Simulation summary

Compound; Space group; Case; Method; Largest on-site spin moment [μB]
SrNi3O4; Pm-3n, cubic; fixed CaNi3O4 cell; HSE03; 0.000
Sc2MnTiO6; R3, rhombohedral; -; optB88-vdW+U; 4.554
KRbNaHoF6; P4_2/mmc, tetragonal; -; B3LYP; 3.913
GdOH; R-3m; +3% biaxial strain in the (0001) plane, other dimensions held; mTASK; 6.780